First-principles data

- dissociation of adsorbed Ru(cyclo[CCH$_2$CH$_2$CHCHCH$_2$CH$_2$CH])(CH$_2$CHCH$_2$)$_2$ into Ru(CH$_2$CHCH$_2$)$_2$* and cyclo[CCH$_2$CH$_2$CHCHCH$_2$CH$_2$CH]* on Ru(0001): rev-vdW-DF2 (remark: this method puts whole depositions too far uphill) reaction energy at infinite separation of the adsorbed species -0.56 eV
- the reaction NH3* → NH2* + H* on Mo(110) precovered with 12.5 CO per nm², 1.12 nm² cell: optB88-vdW//rev-vdW-DF2 (remark: not checked against measurements; the products may have a lower form, or attract) reaction energy at infinite separation of the adsorbed species 0.32 eV